First-principles data

- Ti3In in P4/mmm: vdW-DF3-opt1 density of states within about 0.2 eV of the Fermi level 1.695 states/eV per atom, mean Fermi velocity 1.927 10⁵ m/s